compound & symmetry & case & functional & remark & isotropic hyperfine parameter a for ¹⁹⁷Au [MHz] & ¹⁹⁷Au anisotropic hyperfine coupling b (A∥ = a + 2b) [MHz] \\
\hline
diamond cubic Si & Fd-3m & Au on Si's site next to interstitial Na, charge -1, spin 1/2, about C1 symmetry, nucleus: Au with 4 Si at 2.33 to 2.50 Å and 1 Na at 2.57 Å, part of the defect, 2.5 Å from the atom with the most spin & DD-PBE0 on HSE06 geometries & transition-metal guests' couplings missed their lab check; the orbital term is left out, and may be large & -11.6 & 15.7 \\